Computed values

intermediate formed en route to Mo(BCl2O)Cl4 in the gas-phase addition reaction between MoOCl3 and BCl3, doublet, before the old bond breaks but after the new one forms
functional: r2SCAN-D4//ωB97X-D3(BJ)
remark: not checked against measurements
enthalpy relative to the separated reactants at 298 K: -23.5 kJ mol⁻¹

the product complex of the gas-phase protolysis Ni(CH2CHCH2)Cp + PH3 → Ni(CH2CHCH2)(PH2) + CpH, singlet
functional: PW6B95-D3(BJ)//ωB97X-D3(BJ)
remark: not checked against measurements
enthalpy relative to the separated reactants at 298 K: 35.9 kJ mol⁻¹

reactant adduct in the vapor-phase ligand-exchange step SiH2(CH3)2 + BH3 → SiH3CH3 + BH2CH3, in the singlet electronic state
functional: PBE0-D3(BJ)//ωB97X-D3(BJ)
remark: not checked against measurements
enthalpy relative to the separated reactants at 298 K: -78.0 kJ mol⁻¹

intermediate in the gas-phase exchange of ligands between Ga(C2H5)3 and Ga(CH3)3 to give Ga(C2H5)2(CH3) and Ga(C2H5)(CH3)2, off-path singlet with both the original and the newly formed bonds
functional: ωB97M-V//ωB97X-D3(BJ)
remark: not checked against measurements
enthalpy relative to the separated reactants at 298 K: -25.2 kJ mol⁻¹

the reactant complex of the gas-phase ligand exchange Mo(N(CH3)2)4 + SiH2I2 → Mo(N(CH3)2)3I + SiH2IN(CH3)2, singlet
functional: PBE0-D3(BJ)//ωB97X-D3(BJ) (ωB97X-V for some structures)
remark: not checked against measurements
enthalpy relative to the separated reactants at 298 K: -42.5 kJ mol⁻¹

reactant adduct in the vapor-phase ligand-exchange step SiH2ClCH3 + AlH3 → SiH3Cl + AlH2(CH3), in the singlet electronic state
functional: r2SCAN-D4//ωB97X-D3(BJ)
remark: not checked against measurements
enthalpy relative to the separated reactants at 298 K: -40.9 kJ mol⁻¹

reactant complex of the gas-phase protolysis TiCpCl3 + HCOOH → Ti(HCOO)Cl3 + CpH, in the singlet electronic state
functional: PBE0-D3(BJ)//ωB97X-D3(BJ)
remark: not checked against measurements
enthalpy relative to the separated reactants at 298 K: -29.5 kJ mol⁻¹

product complex of the gas-phase protolysis Nb(N(CH3)2)5 + CH3CH(CH3)OH → Nb(CH3CH(CH3)O)(N(CH3)2)4 + HN(CH3)2, in the singlet electronic state
functional: PW6B95-D3(BJ)//ωB97X-D3(BJ)
remark: not checked against measurements
enthalpy relative to the separated reactants at 298 K: -102.2 kJ mol⁻¹